| formula | space group | system | observed | method | remark | specific surface energy [J/m^2] |
|---|---|---|---|---|---|---|
| B2 AlNi | - | (110) facet, 16.4 Å thick film | - | EAM (force field) | - | 1.9 |
| zinc-blende HfC | F-43m | (110) surface, 14.3 Å film | HfC (phase not stated): mean surface energy = 2.13 J/m² (1723 K, multiphase equilibrium) | LDA | doubtful: it includes the strain energy of another functional's geometry | 2.2 |